MACE-MPA-0 (machine-learned potential) run on RhInBi in #216 finished: shear modulus (Hill average) = 20.77 GPa, Young's modulus (Hill average) = 56.21 GPa, elastic constant C11 = 98.88 GPa, elastic constant C12 = 46.34 GPa, elastic constant C44 = 17.73 GPa, Poisson's ratio (Hill average) = 0.353